First-principles data

According to transition-state theory on rev-vdW-DF2//r²SCAN+rVV10, the reaction B-O-H* + TiCl4 → B-O-TiCl3* + HCl (next cycle's ligand exchange; following O-H* + BCl3 → O-BCl2* + HCl and then O-BCl2* + H2O → O-BCl(OH)* + HCl and then O-BCl(OH)* + H2O → O-B(OH)2* + HCl; the grafted B is bonded to one O of the surface) on α-cristobalite SiO₂(101) with a single-silanol surface concentration of 4.9 × 10¹⁴ cm⁻² (A_cell = 1.63 nm²) (remark: r2SCAN+rVV10 missed its lab check on barriers) has a decadic logarithm of the rate of passage over the barrier (s⁻¹ per empty site) starting from gas at 1 Torr and 100 °C of -1.7, a decadic logarithm of the rate of passage over the barrier (s⁻¹ per empty site) starting from gas at 1 Torr and 200 °C of -1.2, a decadic logarithm of the rate of passage over the barrier (s⁻¹ per empty site) starting from gas at 1 Torr and 300 °C of -0.9, a decadic logarithm of the rate of passage over the barrier (s⁻¹ per empty site) starting from gas at 1 Torr and 400 °C of -0.6, a lg(k/s⁻¹) for passage over the barrier from the adsorbed state at 100 °C of 4.8 and a lg(k/s⁻¹) for passage over the barrier from the adsorbed state at 200 °C of 6.6.